DFT results

Calculations on BaCdSb2 in I4/mmm, no. 139 with PET-OMat-S (machine-learned potential) yield a cell volume per atom of 32.9 Å^3/atom.
With optB88-vdW, we obtain for hafnium ditelluride in P-3m1, no. 164 a lowest zone-centre optic mode frequency (negative when imaginary) of 77.87 cm-1.
With LAK, we obtain for TiSiC2 in P63mc (+1.5% uniaxial strain along [0001]) a strain energy E_s of 2.717 meV per atom and a uniaxial stress (+ tensile, − compressive) of 5.005 GPa.
With DFT (PBEsol), we obtain for orthorhombic lithium indium selenide ((010) biaxial strain, ε = -2%) a longest In bond length in the first coordination shell of 2.587 angstrom and an out-of-plane strain ε_⊥ for the (010) orientation of 2.270 %.
Calculations on PtPdGeSi in P21/m with optB88-vdW yield a DOS near E_F (about ±0.2 eV) of 0.281 states/eV per atom.
Calculations on ordered In0.5Ga0.5S0.5Te0.5 in Pm, no. 6 ((001) biaxial strain, ε = +1.6%) with DFT (PBE) yield a longest Ga bond length in the first coordination shell of 2.706 angstrom and an out-of-plane strain ε_⊥ for the (001) orientation of -1.391 %.
With DFT (PBEsol), we obtain for La3YO6 in P3m1, no. 156 an E_form of -3.53 eV/atom.
With DFT (PBE), we obtain for NbMoO5 in Amm2, no. 38 ((001) biaxial strain, ε = -2.25%) a calculated bandgap of 0.00 eV.